Li$_2$SnS$_2$Cl$_2$ in R$\bar{3}$m, No. 166 by DFT-r2SCAN => D$_{calc}$ 2.88 g/cm^3, cohesive energy E$_c$ 3.47 eV/atom
ZnIn$_3$AsSe$_4$ in R3m, No. 160 by DFT-r2SCAN => D$_{calc}$ 4.94 g/cm^3, energy above the convex hull of competing phases 6 meV per atom, cohesive energy E$_c$ 3.08 eV/atom
In2PTe in P-3m1 by r²SCAN+rVV10 => D$_{calc}$ 5.26 g/cm^3, energy above the convex hull of competing phases 40 meV per atom, cohesive energy E$_c$ 3.19 eV/atom
Cs$_2$Au$_5$In$_8$ in R$\bar{3}$m, No. 166 by DFT-r2SCAN => D$_{calc}$ 8.19 g/cm^3, energy above the convex hull of competing phases 31 meV per atom, cohesive energy E$_c$ 2.82 eV/atom, N(E$_F$) 0.29 per eV per atom
ZnMoN2 in P63/mmc by DFT-r2SCAN => D$_{calc}$ 8.05 g/cm^3, cohesive energy E$_c$ 4.59 eV/atom
Ba$_4$Pt$_3$Ge$_{12}$Si$_4$P$_4$ in P$\bar{4}$3n, No. 218 by r²SCAN+rVV10 => D$_{calc}$ 6.32 g/cm^3, energy above the convex hull of competing phases 130 meV per atom, cohesive energy E$_c$ 4.50 eV/atom
GaVO$_4$ in R$\bar{3}$, No. 148 by r²SCAN+rVV10 => D$_{calc}$ 4.14 g/cm^3, cohesive energy E$_c$ 5.46 eV/atom
ordered Sc$_{0.5}$In$_{0.5}$N in R$\bar{3}$m, No. 166 by r²SCAN+rVV10 => D$_{calc}$ 6.54 g/cm^3, cohesive energy E$_c$ 5.21 eV/atom
La5Bi2O12 in C2/m by DFT-r2SCAN => D$_{calc}$ 6.84 g/cm^3, energy above the convex hull of competing phases 83 meV per atom, cohesive energy E$_c$ 5.86 eV/atom, N(E$_F$) 0.12 per eV per atom
Ag(C$_3$H$_4$N$_2$)$_2$(BF$_4$) in P$\bar{1}$, No. 2 by r²SCAN+D4 => D$_{calc}$ 2.21 g/cm^3, energy above the convex hull of competing phases 227 meV per atom
AlWO4 in Immm by DFT-r2SCAN => D$_{calc}$ 7.65 g/cm^3, energy above the convex hull of competing phases 10 meV per atom, cohesive energy E$_c$ 6.52 eV/atom; vs experiment: AlWO4 (C2/m): density 7.69 g/cm³ (single crystal)
Sc$_3$SiSe$_2$ in C2/m, No. 12 by DFT-r2SCAN => D$_{calc}$ 4.32 g/cm^3, energy above the convex hull of competing phases -4 meV per atom, cohesive energy E$_c$ 5.17 eV/atom, N(E$_F$) 0.33 per eV per atom
BaO in P6$_3$/mmc, No. 194 by DFT-r2SCAN => D$_{calc}$ 5.12 g/cm^3, cohesive energy E$_c$ 5.16 eV/atom; vs experiment: BaO (Fm-3m): density 5.992 g/cm³, cohesive energy 5.15 eV per atom (from formation heats)
SrO2 in I4/mmm by r²SCAN+rVV10 => D$_{calc}$ 4.83 g/cm^3, energy above the convex hull of competing phases -113 meV per atom, cohesive energy E$_c$ 4.71 eV/atom; vs experiment: density 4.78 g/cm³
Zn$_4$Sn$_3$O$_{10}$ in C2/m, No. 12 by DFT-r2SCAN => D$_{calc}$ 6.23 g/cm^3, energy above the convex hull of competing phases 61 meV per atom, cohesive energy E$_c$ 4.29 eV/atom
IrOs$_2$O$_6$ in P4$_2$/mnm, No. 136 by DFT-PBEsol => D$_{calc}$ 11.72 g/cm^3, N(E$_F$) 0.54 per eV per atom
TiPdPb in F$\bar{4}$3m, No. 216 by DFT-r2SCAN => D$_{calc}$ 9.75 g/cm^3, energy above the convex hull of competing phases -11 meV per atom, cohesive energy E$_c$ 4.25 eV/atom
FeNi6Zn in Fm-3m by DFT-r2SCAN => D$_{calc}$ 9.02 g/cm^3, energy above the convex hull of competing phases 14 meV per atom, cohesive energy E$_c$ 4.36 eV/atom, N(E$_F$) 0.49 per eV per atom
GeSe in C2/m, No. 12 by optB86b-vdW => D$_{calc}$ 5.28 g/cm^3, energy above the convex hull of competing phases 9 meV per atom; vs experiment: GeSe (orthorhombic, Pnma): density 5.6 g/cm³ (298 K)
RbK2Bi3S6 in P-3m1 by r²SCAN+rVV10 => D$_{calc}$ 4.98 g/cm^3, energy above the convex hull of competing phases 0 meV per atom, cohesive energy E$_c$ 3.34 eV/atom
Tl$_2$CuZnScSe$_4$ in R3m, No. 160 by DFT-r2SCAN => D$_{calc}$ 6.67 g/cm^3, energy above the convex hull of competing phases 34 meV per atom, cohesive energy E$_c$ 3.54 eV/atom
DyMgGa in P-62m by DFT-r2SCAN => D$_{calc}$ 6.38 g/cm^3, energy above the convex hull of competing phases -51 meV per atom, N(E$_F$) 0.11 per eV per atom
Pd$_2$HfSe$_2$S$_4$ in P$\bar{3}$m1, No. 164 by r²SCAN+rVV10 => D$_{calc}$ 5.84 g/cm^3, energy above the convex hull of competing phases 68 meV per atom, cohesive energy E$_c$ 4.46 eV/atom
NiAs$_2$O$_6$ in P$\bar{3}$1m, No. 162 by r²SCAN+U => D$_{calc}$ 5.76 g/cm^3, energy above the convex hull of competing phases -52 meV per atom
BeSiAs$_2$ in P$\bar{4}$2c, No. 112 by DFT-r2SCAN => D$_{calc}$ 4.10 g/cm^3, energy above the convex hull of competing phases -82 meV per atom, cohesive energy E$_c$ 3.84 eV/atom
Li$_2$Ti$_3$Pd$_2$AuIn$_2$Al in I$\bar{4}$m2, No. 119 by DFT-r2SCAN => D$_{calc}$ 7.47 g/cm^3, energy above the convex hull of competing phases 45 meV per atom, cohesive energy E$_c$ 3.88 eV/atom
K2HfTe2Br in P-3m1 by r²SCAN+rVV10 => D$_{calc}$ 5.22 g/cm^3, energy above the convex hull of competing phases 46 meV per atom, cohesive energy E$_c$ 3.84 eV/atom, N(E$_F$) 0.37 per eV per atom
PtPSCl in Pc, No. 7 by DFT-r2SCAN => D$_{calc}$ 5.20 g/cm^3, energy above the convex hull of competing phases -52 meV per atom, cohesive energy E$_c$ 4.07 eV/atom
ordered NiSb$_{0.5}$As$_{0.5}$ in P$\bar{6}$m2, No. 187 by r²SCAN+rVV10 => D$_{calc}$ 8.42 g/cm^3, energy above the convex hull of competing phases 35 meV per atom, cohesive energy E$_c$ 4.18 eV/atom, N(E$_F$) 0.41 per eV per atom
Ca$_2$Ru$_2$O$_7$ in Ima2, No. 46 by DFT-r2SCAN => D$_{calc}$ 4.91 g/cm^3, energy above the convex hull of competing phases -6 meV per atom, cohesive energy E$_c$ 5.31 eV/atom
KCu4S3 in P4/mmm by DFT-r2SCAN => D$_{calc}$ 4.66 g/cm^3, energy above the convex hull of competing phases 3 meV per atom, N(E$_F$) 0.43 per eV per atom; vs experiment: density 4.565 g/cm³ (tetragonal, X-ray density)
Ca3Ta2Nb2O8F2 in P21/m by DFT-r2SCAN => D$_{calc}$ 6.46 g/cm^3, energy above the convex hull of competing phases 21 meV per atom, cohesive energy E$_c$ 6.65 eV/atom